crystal & space group & case & theory & result \\
\hline
SiGe$_{5}$P$_{6}$ & Cm, No. 8 & - & HSE06+D3(BJ) & calculated bandgap energy 0.00 eV \\
pyrite-type GeN$_{2}$ & - & biaxial ε$_{∥}$ = +0.5%, (001) plane & r2SCAN+D3(BJ) & static dielectric constant ε$_{0}$ 14.7 \\
cadmium oxide & I4/m, No. 87 & - & PET-OMAD-S (machine-learned potential) & average lattice thermal conductivity at 300 K 3.058 W/m·K; κ$_{L}$ perpendicular to c at 300 K 2.749 W/m·K; c-axis lattice thermal conductivity at 300 K 3.677 W/m·K; isotopically pure lattice thermal conductivity κ$_{pure}$ at 300 K, averaged over x, y and z 3.094 W/m·K \\
BaAgCuZn & R3m, No. 160 & - & DFT-HSE06 & DOS within ~0.2 eV of E$_{F}$ 0.464 states/eV per atom \\